Simulation summary

formula  space group  case  method  remark  single-spin-channel residual resistivity ρ0 (spin parallel to the initial magnetisation) [micro-ohm cm]  residual resistivity ρ_↓ of the spin channel antiparallel to the initial magnetic moments [micro-ohm cm]
hexagonal Ru  P6₃/mmc, hexagonal  randomly distributed substitutional Mn on Ru sites, 3.1 for every 100 sites of the host lattice, starting from ferromagnetic order, stationary atoms, mean over transport directions  LDA + Kubo-Greenwood on PBEsol geometries  the extrapolation to zero broadening is over 20% unsure; may be somewhat high, as the method gives the perfect crystal a resistivity too; functionals differ widely on it  1.6  1.8